Calculated properties

| crystal | system | functional | remark | result |
|---|---|---|---|---|
| clean InP(110) surface | C atom (in C2H6N; bonded to 3 H and N; one of 2 alike) of reacted Sn(NMe2)4 (split into C6H18N3Sn (on In) and C2H6N (on P)), coverage 0.68 per nm² | HSE06 ΔSCF on r2SCAN+rVV10 geometries | not checked against measurements; other products may be lower | C 1s core-level shift (CLS) referenced to C with 3 H and one N as bonded neighbors in the isolated Sn(NMe2)4 molecule -0.53 eV |
| α-cristobalite SiO2(101) surface with 2.4 OSi(CH3)3 and 2.4 OH groups per nm² | C atom (in a molecule with no bond to the surface; bonded to O and 2 C; one of 2 alike) of intact adsorbed 2,2,6,6-tetramethyl-3,5-heptanedione (enol), coverage 0.61 per nm² | r2SCAN ΔSCF on r2SCAN+rVV10 geometries | not checked against measurements; one of several forms of this termination | core-level C 1s binding-energy shift (relative to C bonded to O and 2 C in gaseous Hthd, a mean over 2 such atoms) -0.08 eV; initial-state part of the C 1s shift (relative to C bonded to O and 2 C in gaseous Hthd, a mean over 2 such atoms) 0.69 eV; final-state (screening) part of the C 1s shift (relative to C bonded to O and 2 C in gaseous Hthd, a mean over 2 such atoms) -0.77 eV |
| clean monoclinic ZrO2(-111) slab | C atom (bonded to 3 H and In, and to Zr of the surface) of intact adsorbed InMe3, coverage 0.75 per nm² | HSE06 ΔSCF on r2SCAN+rVV10 geometries | not checked against measurements | shift in carbon 1s binding energy from that of carbon bonded to 3 H and In in trimethylindium vapour -0.95 eV |
| bare Mo(110) slab | C atom (bonded to 3 H and C; one of 6 alike) of intact adsorbed SiH2(NHtBu)2, coverage 0.65 per nm² | RPBE ΔSCF on r2SCAN+rVV10 geometries | not checked against measurements; at best metastable, as a reacted form is lower | core-level C 1s binding-energy shift (relative to C bonded to 3 H and C in gaseous SiH2(NHtBu)2, after adding the adsorbate-free surface's work function) -1.00 eV |
| amorphous HfO2 surface with OH at an areal density of 6.7 nm⁻² | C atom (in C7H12HfNO; bonded to H, 2 C and Hf; one of 5 alike) of the adsorbed product of the step O-Hf(C5H5)(NMe2)2* + H2O → O-Hf(C5H5)(NMe2)(OH)* + HNMe2 (earlier: HfCp(NMe2)3 binds at O-H and loses NMe2 as HNMe2), coverage 0.84 per nm² | PBEsol ΔSCF on r2SCAN+rVV10 geometries | not checked against measurements; one small patch, and a learned potential made the glass; the product may have lower forms | C 1s CLS (zero at C attached to H, 2 C and Hf in gas-phase Hf(C5H5)(NMe2)3) -0.68 eV |
| AlN(0001) with H2O adsorbed on a quarter of the first-layer Al atoms and OH on all the others | C atom (in C2H3O2; bonded to 2 O and C) of reacted acetic acid (split into C2H3O2 (on Al) and H (on O)), coverage 1.00 per nm² | PBEsol ΔSCF on r2SCAN+rVV10 geometries | not checked against measurements; the slab has an unscreened polarization field; the surface is metastable, as it has a lower form; other products may be lower; less sure, as electrons probably drifted into a level that the hole pulls down | C 1s binding energy shift relative to C bonded to 2 O and C in gas-phase AcOH -1.38 eV |
| clean RuAl(110) surface | C atom (bonded to 3 H and N; one of 6 alike) of intact adsorbed SiH(NMe2)3, coverage 1.00 per nm² | RPBE ΔSCF on r2SCAN+rVV10 geometries | not checked against measurements; at best metastable, as a reacted form is lower; the hole is probably overscreened in this small cell | C 1s CLS (ref.: C bonded to 3 H and N in SiH(NMe2)3 gas, WF of adsorbate-free surface added) -0.48 eV |
| bare Ir(111) slab | C atom (bonded to H and 2 C, and to Ir of the surface; C-C 1.48 to 1.52 Å, C-surface Ir 2.12 Å; one of 3 alike) of intact adsorbed CpH, coverage 0.98 per nm² | r2SCAN ΔSCF on r2SCAN+rVV10 geometries | not checked against measurements | core-level C 1s binding-energy shift (relative to C bonded to H and 2 C in gaseous CpH, a mean over 3 such atoms, after adding the adsorbate-free surface's work function) -0.95 eV; initial-state part of the C 1s shift (relative to C bonded to H and 2 C in gaseous CpH, a mean over 3 such atoms, after adding the adsorbate-free surface's work function) 1.97 eV; final-state (screening) part of the C 1s shift (relative to C bonded to H and 2 C in gaseous CpH, a mean over 3 such atoms, after adding the adsorbate-free surface's work function) -2.92 eV |
| clean GaN(10-10) surface | C atom (in C2H5; bonded to 3 H and C; 2.4 Å above the adsorbate-free surface's top heavy atom) of reacted AlEt3 (split into C2H5Al (on Ga and N) and 2 × C2H5 (on Ga)), coverage 1.01 per nm² | PBEsol ΔSCF on r2SCAN+rVV10 geometries | not checked against measurements; other products may be lower | ΔBE(C 1s) vs. C bonded to 3 H and C in AlEt3(g) -0.87 eV |
| bare rutile-phase TiO2 (110) substrate | C atom (in C6H18HfN3; bonded to 3 H and N; one of 6 alike) of the adsorbed product of the step Hf(NMe2)4 → Hf(NMe2)3* + NMe2*, coverage 0.87 per nm² | r2SCAN ΔSCF on r2SCAN+rVV10 geometries | not checked against measurements; the product may have lower forms | carbon 1s core-electron binding-energy shift relative to C bonded to 3 H and N in gaseous Hf(NMe2)4, averaged over 8 such atoms -0.04 eV; initial-state C 1s chemical shift relative to C bonded to 3 H and N in gaseous Hf(NMe2)4, averaged over 8 such sites 1.35 eV; screening (final-state) component of the C 1s XPS shift relative to the 8-atom average for C bonded to 3 H and N in free Hf[N(CH3)2]4 molecules -1.39 eV |
| bare W(110) slab | C atom (bonded to H, 2 C and Mo, and to W of the surface; C-C 1.43 Å, C-Mo 2.26 Å, C-surface W 2.45 Å) of intact adsorbed Mo(C6H6)2, coverage 0.88 per nm² | PBEsol ΔSCF on r2SCAN+rVV10 geometries | not checked against measurements; partly dissociated, with a bond stretched by over 18% | core-level C 1s binding-energy shift (relative to C bonded to H, 2 C and Mo in gaseous Mo(C6H6)2, after adding the adsorbate-free surface's work function) -0.20 eV |
| β-Si3N4 (10-10) surface without adsorbates | C atom (in C3H9Si; bonded to 3 H and Si; C-Si 1.86 Å; one of 2 alike) of reacted SiMe3Cl (split into C3H9Si (on N) and Cl (on Si)), coverage 0.76 per nm² | r2SCAN ΔSCF on r2SCAN+rVV10 geometries | not checked against measurements; other products may be lower | C 1s binding energy shift relative to C bonded to 3 H and one Si in gas-phase SiMe3Cl -1.22 eV; ΔBE_initial(C 1s) vs. C bonded to 3 H and Si in gas-phase SiMe3Cl -0.06 eV; final-state (screening) part of the C 1s shift relative to C bonded to 3 H and Si in gaseous SiMe3Cl -1.16 eV |